DFT results

rhombohedral Sr$_{3}$SnO (#166) | HSE | calculated direct band gap 0.97 eV | calculated band gap with SOC 0.86 eV
triclinic Pb$_{2}$Y$_{2}$Bi$_{4}$O$_{11}$ (#1) | r²SCAN+U | calculated direct band gap 1.51 eV